Crystal & Space group & System & Functional & Remark & Result \\
\hline
Ru4GeSi3(110) surface & P4/mmm & 8.3 Å thick film & PET-OMat-S (machine-learned potential) & - & surface energy γ 1.45 J/m² \\
InCu2Ba & R-3m & - & rev-vdW-DF2 & - & DOS within ~0.2 eV of EF 0.580 states/eV per atom; average Fermi velocity 5.235 10⁵ m/s \\
ZnRh5Fe4(110) surface & P4/mmm & 8.4 Å thick film & WC & - & net magnetic moment μ 1.70 μB/atom \\
germanium(IV) selenide & I-42d & Ge-site Bi, substituted fraction x = 1/16 & DFT-PBEsol & doubtful: the moment doesn't fit the electron count, so bands are partly filled on this k-mesh & net μ_spin per cell 0.750 μ_B; largest atomic spin magnetic moment 0.089 μ_B \\
PdNb2 & P4/nmm & Pd-site Li, substituted fraction x = 1/8 & PET-OMAD-S (machine-learned potential) & - & energy of substitution 0.87 eV \\
ZrScSr2O6 & P21/c & neutral vacancy on the Zr sublattice, 40 atoms/cell & AM05 & - & DOS within ~0.4 eV of EF 1.003 states/eV per atom \\
PtPdGe(11-20) surface & P3m1 & 4.1 Å thick film & DFT-PBEsol & - & workfunction 4.92 eV \\
Zn4Au3Rh2 & P-3m1 & neutral vacancy on the Au sublattice (next to 3 Au, 4 Rh and 7 Zn), 36 atoms/cell & DFT-r2SCAN & - & DOS within ~0.4 eV of EF 0.264 states/eV per atom \\